Calculated properties

half-Heusler CoNbSb, at the lattice parameters of CoZnSb
functional: HSE06
remark: doubtful: the cells may be in different spin or electronic states, so their differences needn't come from the stated change
density of electronic states g(E) within roughly 0.2 eV on either side of the Fermi level: 0.498 states/eV per atom

LaPdGaAl (space group R3m, no. 160)
functional: optB88-vdW
density of electronic states g(E) within roughly 0.2 eV on either side of the Fermi level: 0.618 states/eV per atom
⟨vF⟩: 4.013 10⁵ m/s

half-Heusler LiAlGe
functional: LDA
density of electronic states g(E) within roughly 0.2 eV on either side of the Fermi level: 0.030 states/eV per atom

Ag5Pb (space group R32, no. 155)
functional: HSE06
density of electronic states g(E) within roughly 0.2 eV on either side of the Fermi level: 0.253 states/eV per atom

Ti3Ir2In3 (space group P-62m, no. 189)
functional: HISS
density of electronic states g(E) within roughly 0.2 eV on either side of the Fermi level: 0.152 states/eV per atom

La3FeBi (space group R3m, no. 160), under biaxial strain of +2% in the (0001) plane, other dimensions fixed
functional: HSE06
density of electronic states g(E) within roughly 0.2 eV on either side of the Fermi level: 0.683 states/eV per atom
E(ε) − E(0): 8.991 meV/atom
direction-averaged in-plane stress σip (positive for tension): 2.269 GPa

Nb3Mo3RuCu (space group Pmm2)
functional: HSEsol
density of electronic states g(E) within roughly 0.2 eV on either side of the Fermi level: 0.580 states/eV per atom

A15 V3Au, ε_biax = +1.6% in the (110) plane
functional: mBEEF
density of electronic states g(E) within roughly 0.2 eV on either side of the Fermi level: 1.615 states/eV per atom
E(ε) − E(0): 0.897 meV/atom
direction-averaged in-plane stress σip (positive for tension): 3.154 GPa

ScIrPdIn (space group I-4m2, no. 119)
functional: r²SCAN+SOC
density of electronic states g(E) within roughly 0.2 eV on either side of the Fermi level: 0.411 states/eV per atom

YScPt4Al2 (space group P-6m2, no. 187)
functional: r2SCAN
density of electronic states g(E) within roughly 0.2 eV on either side of the Fermi level: 0.522 states/eV per atom

PtAuAgZn (space group P4mm, no. 99)
functional: AM05
density of electronic states g(E) within roughly 0.2 eV on either side of the Fermi level: 0.265 states/eV per atom
⟨vF⟩: 10.33 10⁵ m/s

TiFe2Cr (space group P4/mmm, no. 123)
functional: MS0
remark: doubtful
density of electronic states g(E) within roughly 0.2 eV on either side of the Fermi level: 0.696 states/eV per atom
⟨vF⟩: 2.930 10⁵ m/s
spin polarization P close to the Fermi level: 63.69 %
maximum spin magnetic moment on a single atom: 1.385 Bohr magnetons